Computed values

Calculations on InTlF6 [R-3, no. 148] with mBEEF (remark: doubtful) yield a hole mass (harmonic mean over directions) of 2.185 m_e.
Calculations on CoPtAs [P4/nmm, no. 129] with hybrid DFT (HSE06) (remark: doubtful: it includes the strain energy of another functional's geometry) yield a formation energy of -0.1 eV per atom.